a mean-field microkinetic model on optB88-vdW//rev-vdW-DF2 (worse than guessing on published processes) run on thermal ALD of CoSi2 on Si-terminated CoSi2(111) from Co(iPr-dad)2, then SiH4, then H2, doses: 10 Pa for 2 s then 100 Pa for 10 s then 100 Pa for 10 s, with 5 s purges, iPr-dad: 1,4-diisopropyl-1,4-diazabutadiene (remark: this model missed its lab check; growth from the precursor alone may be false; the model has no sink for the precursor's carbon, so any that stays limits growth; no growth of CoSi2, with solid Si3N4 favoured; that may be false, as this functional puts deposition too far uphill) finished: net Co loading per cycle at T = 200 °C = 0.00 atoms/nm², net Si loading per cycle at T = 200 °C = 0.00 atoms/nm²
a mean-field microkinetic model on RPBE//rev-vdW-DF2 (worse than guessing on published processes) run on thermal CoSi ALD with the precursor [Co(tmeda)Cl2] pulsed before the co-reactant SiH2I2 on the mixed Co–Si termination of CoSi(100), doses: 10 Pa for 2 s then 100 Pa for 10 s, with 5 s purges, tmeda: tetramethylethylenediamine (remark: this model missed its lab check; growth from the precursor alone may be false; the precursor already loosens a ligand as it lands; the model has no sink for the precursor's carbon, so any that stays limits growth; some by-products' volatility is assumed; self-limited growth, off the film's composition) finished: net Co loading per cycle at T = 100 °C = 6.6 atoms/nm², net Si loading per cycle at T = 100 °C = 13 atoms/nm²